r²SCAN run on Ta3Ni4 (I4/mmm), +2% uniaxial strain along [100] finished: cell volume per atom = 13.8 A^3/atom
PBEsol run on HfGeSi2O8 (P3), +0.8% biaxial strain in the (0001) plane finished: cell volume per atom = 19.0 A^3/atom